Formula	Symmetry	Theory	Remark	GeSnSTe–GeSnSeTe mixing energy (R3m endmembers as reference) [meV per atom]
Ge4Sn4SeS3Te4	Pm	PBE0	doubtful: it includes the strain energy of another functional's geometry	-0.568